Computed values

At the ωB97M-V with measured sublimation enthalpies level, the reaction Mo(PhMe)2(g) + 28/3 O3(g) → Mo(s) + 14 CO2(g) + 8 H2(g) (remark: this method missed its lab check) shows a reaction enthalpy at 298 K of -76.21 eV.